First-principles data

| formula | system | method | remark | initial-state contribution to the O 1s binding energy shift from the average over O atoms in the defect-free film [eV] | initial-state O 1s core-level binding energy shift relative to the same atom in the defect-free structure [eV] |
|---|---|---|---|---|---|
| amorphous In-Ga-Zn oxide (In:Ga:Zn = 3:2:1) | O atom (bonded to 1 In and 2 Ga; to 2 In and 2 Ga without the defect; 3.22 Å from the defect) at interstitial H (charge -1; as a hydroxyl; nearest metals Ga at 2.4 Å, In at 2.8 Å, In at 3.0 Å, In at 3.2 Å and Ga at 3.2 Å) | r2SCAN meta-GGA | not checked against measurements; a learned potential made the glass; it may ionize in a larger cell; metals trap two of the electrons, and in HSE06 such forms are almost never as stable as charge +1; includes a lasting rearrangement of the glass; without the cell's charged background, about 0.2 eV higher per unit of positive charge; with the core hole its sign may differ | 0.22 | -0.48 |
| amorphous In-Ga-Zn oxide (In:Ga:Zn = 5:1:6) | O atom (bonded to 1 In, 1 Ga and 2 Zn; 2.51 Å from the defect) at an O vacancy (charge +2; the missing O was bonded to 1 In, 1 Ga and 2 Zn; nearest metals Zn at 1.9 Å, Zn at 2.2 Å, Ga at 2.4 Å, In at 2.6 Å and Zn at 3.1 Å) | r2SCAN meta-GGA | not checked against measurements; a learned potential made the glass; without the cell's charged background, about 0.2 eV higher per unit of positive charge; with the core hole its sign may differ | 0.27 | 0.14 |
| amorphous indium-zinc oxide (1:2 In:Zn) | O atom (bonded to 1 In and 3 Zn; to 2 In and 2 Zn without the defect; 1.75 Å from the defect) at interstitial H (charge -1; as a hydroxyl; nearest metals Zn at 2.4 Å, Zn at 2.4 Å, In at 2.6 Å, In at 2.7 Å and Zn at 2.7 Å) | r2SCAN meta-GGA | not checked against measurements; a learned potential made the glass; it may ionize in a larger cell; metals trap two of the electrons, and in HSE06 such forms are almost never as stable as charge +1; includes a lasting rearrangement of the glass; without the cell's charged background, about 0.2 eV higher per unit of positive charge; with the core hole its sign may differ | 0.20 | 0.33 |
| amorphous InGaZnO4 with a low mass density of 5.53 g cm⁻³ | O atom (bonded to 3 In and 1 Zn; 2.70 Å from the defect) at an O vacancy with one H 2.5 Å away (charge -1; as H on metal; the missing O was bonded to 4 In; the metals nearest to the vacant site are In at 1.9 Å, In at 2.0 Å, In at 2.5 Å, In at 2.7 Å and Ga at 3.6 Å) | r2SCAN meta-GGA | not checked against measurements; a learned potential made the glass; metals trap two of the electrons, and in HSE06 such forms are almost never as stable as charge +1; includes a lasting rearrangement of the glass; without the cell's charged background, about 0.2 eV higher per unit of positive charge; with the core hole its sign may differ | -0.18 | -0.18 |
| amorphous gallium-zinc oxide (2:1 Ga:Zn) | O atom (bonded to 2 Ga and 1 Zn; 2.79 Å from the defect) at an O vacancy with one H 2.2 Å away (charge -1; as H on metal; the missing O was bonded to 2 Ga and 1 Zn; the metals nearest to the vacant site are Ga at 1.2 Å, Zn at 1.9 Å, Ga at 2.4 Å, Ga at 2.7 Å and Zn at 3.1 Å) | r2SCAN meta-GGA | not checked against measurements; a learned potential made the glass; metals trap two of the electrons; without the cell's charged background, about 0.2 eV higher per unit of positive charge; with the core hole its sign may differ | 0.13 | 0.16 |
| amorphous indium-zinc oxide (5:1 In:Zn) | O atom (bonded to 3 In; 1.79 Å from the defect) at interstitial H (charge +1; as a hydroxyl; nearest metals In at 2.6 Å, In at 2.7 Å, In at 2.8 Å, In at 2.9 Å and In at 3.1 Å) | r2SCAN meta-GGA | not checked against measurements; a learned potential made the glass; without the cell's charged background, about 0.2 eV higher per unit of positive charge; with the core hole its sign may differ | -0.27 | 0.26 |
| amorphous Ga-Zn oxide (Ga:Zn = 5:1) | O atom (bonded to 3 Ga; 3.17 Å from the defect) at interstitial H (charge -1; as H on metal; nearest metals Ga at 1.5 Å, Zn at 2.2 Å, Ga at 2.7 Å, Ga at 3.0 Å and Ga at 3.3 Å) | r2SCAN meta-GGA | not checked against measurements; a learned potential made the glass; usually not the lowest form at this charge; includes a lasting rearrangement of the glass; without the cell's charged background, about 0.2 eV higher per unit of positive charge; with the core hole its sign may differ | -0.24 | 0.01 |
| amorphous indium-gallium oxide (2:1 In:Ga) | O atom (neighbours Ga at 1.90 Å (which has 5 O), In at 2.10 Å (4 O), In at 2.25 Å (6 O); 2.46 Å from the defect) at an O vacancy with one H 4.1 Å away (charge -1; as H on metal; the missing O was bonded to 1 In and 2 Ga; the metals nearest to the vacant site are In at 1.6 Å, In at 1.6 Å, In at 2.9 Å, In at 3.2 Å and Ga at 3.5 Å) | r2SCAN meta-GGA | not checked against measurements; a learned potential made the glass; metals trap two of the electrons, and in HSE06 such forms are almost never as stable as charge +1; without the cell's charged background, about 0.2 eV higher per unit of positive charge; with the core hole its sign may differ | -0.92 | -1.04 |